First-principles data

a single Mo adatom on Ru(0001); r²SCAN+rVV10; distance to the nearest Ru atom (at its lowest site) 2.33 Å; height above the clean surface's outermost atom (at its lowest site) 1.72 Å; Bader charge (at its lowest site) 0.51 e; magnitude of its Hirshfeld spin moment (at its lowest site) 0.00 μB; energy in the hcp hollow less that in the fcc hollow -0.511 eV